Simulation summary

amorphous In2O3, In atom (bonded to 5 O at 2.05 to 2.30 Å), quenched, defect-free, sample ID 5 by DFT (r2SCAN) (remark: such values missed their lab check, which had only other elements; a learned potential made the glass) → ¹¹⁵In quadrupole coupling C_Q (eQV_zz/h) 257 MHz, EFG asymmetry parameter η 0.20
amorphous In-Ga-Zn oxide (In:Ga:Zn = 2:3:1), In atom (bonded to 6 O at 2.11 to 2.40 Å), defect-free, quenched sample 8 by DFT (r2SCAN) (remark: such values missed their lab check, which had only other elements; a learned potential made the glass) → ¹¹⁵In quadrupole coupling C_Q (eQV_zz/h) 241 MHz, EFG asymmetry parameter η 0.34
amorphous In-Zn oxide (In:Zn = 5:1), In atom (bonded to 4 O and 1 H; to 4 O without the defect; 1.94 Å from the defect) at interstitial H (charge -1; as H on metal; nearest metals In at 1.8 Å, In at 1.9 Å, In at 2.1 Å, Zn at 3.1 Å and In at 3.4 Å) by HSE06 on r²SCAN geometries (remark: such values missed their lab check, which had only other elements; a learned potential made the glass; the structure isn't a minimum in HSE06; usually not the lowest form at this charge) → ¹¹⁵In quadrupole coupling C_Q (eQV_zz/h) -196 MHz
non-crystalline In-Ga oxide of metal composition In:Ga = 2:1, In atom (bonded to 5 O at 2.05 to 2.21 Å), quenched, defect-free, sample ID 7 by HSE06 on r²SCAN geometries (remark: such values missed their lab check, which had only other elements; a learned potential made the glass) → ¹¹⁵In quadrupole coupling C_Q (eQV_zz/h) 190 MHz